crystal & system & theory & remark & result \\
\hline
C-type scandium(III) oxide & point defect H$_{i}$, most favourable atomic arrangement for each defect charge & DFT-r2SCAN & not checked against measurements & E(+/-) - E$_{VBM}$ 2.96 eV; rate of change with pressure of E$_{T}$ − E$_{V}$ for the (+1/-1) level 3 meV/GPa; pressure coefficient of the (+1/-1) transition level relative to the conduction band, as depth below the CBM 5 meV/GPa \\
[In(CH$_{3}$S)(H$_{2}$O)$_{5}$]2+ cation in aqueous media & octahedral, singlet, ligand bound by 1 thiol S; ligand, in any protonation state: methanethiolate & B3LYP-D4/C-PCM with 12 explicit outer waters & - & mean bond length from In to the ligand's thiol S 2.477 Å; ⟨r(In–OH2)⟩ 2.254 angstrom; number of solute–outer water hydrogen bonds with the solute as donor 10; number of hydrogen bonds donated to the solute by outer-shell water molecules 4 \\
the intermediate in the aqueous oxidation of the Si-Ge bond of SiH3-GeH3 (a cluster model of SiGe) by H2O2 & 3 further explicit waters, etchant at 1 mol/L, multistep oxidation; at this point: adduct & B3LYP-D4/C-PCM & - & Si-Ge bond distance (bond to the leaving group) 2.408 angstrom; length of the new Si-O bond 2.046 angstrom; ∠(new ligand–central atom–leaving group) 84 deg \\
Ir(C2H4)2Cp adsorbed on Ir(111) & - & detailed balance with unit sticking on optB88-vdW//rev-vdW-DF2 & the same calculation in rev-vdW-DF2 missed its lab check on binding energies & lg(k$_{des}$/s⁻¹) at T = 200 °C 6.9; lg(k$_{des}$/s⁻¹) at T = 300 °C 8.9; lg(k$_{des}$/s⁻¹) at T = 400 °C 10.3 \\
the aqueous cleavage of the Si-N bond of Si(NH2)2F-NHSiH3 (a cluster model of silicon nitride) by OH⁻ & 3 further explicit waters, etchant at 1 mol/L, associative path & DLPNO-CCSD(T)/CBS//B3LYP-D4 plus ωB97M-V/SMD solvation & this method missed its lab check & G$_{rel}$ of the product complex (25 °C, reference: infinitely separated reactants) -26.2 kJ mol⁻¹ \\
the gas-phase dissociative ionization e⁻ + GeMe3(O2CH) → GeMe2(O2CH)⁺ + CH3 + 2 e⁻ & - & ωB97M-V//ωB97X-D3(BJ) & not checked against measurements & thermochemical onset at 0 K 9.50 eV \\
gaseous GeH2(NH3) & - & PBE0-D3(BJ) & - & R(Ge-H), central atom-ligand 1.594 angstrom; R(Ge-N), central atom-ligand 2.175 angstrom; IAO net atomic charge on the central germanium atom -0.02 e; QTAIM charge on the central Ge 0.74 e \\
ferroelectric orthorhombic hafnium dioxide & point defect Si$_{Hf}$ & r²SCAN with HSE06 band edges & a further charge may be stable & highest stable defect charge state 0.00 e; lower end of the stable charge-state range -2 e \\